DFT results

Compound	Symmetry	System	Functional	Result
ordered AlP0.2As0.8	I-4	-	PET-OMat-S+D3(BJ) (machine-learned potential)	atomic volume 22 Å³/atom
TaTiC2	P4/mmm	at 5 GPa	LDA+SOC	calculated electronic band gap 0.0 eV
CsFe12Zn	Fm-3c	-	PBE	net magnetic moment μ 2.2 μB/atom
Ba2RuTaO6	P4/mmm	+2% biaxial strain in the (001) plane	PBEsol	electronic density of states near the Fermi level (within about 0.2 eV) 0.305 states/eV per atom; spin polarization near EF -37.43 %; maximum site-projected spin moment 0.905 Bohr magnetons; strain energy 12.89 meV atom⁻¹; average in-plane stress (σxx + σyy)/2 (tensile > 0) 7.579 GPa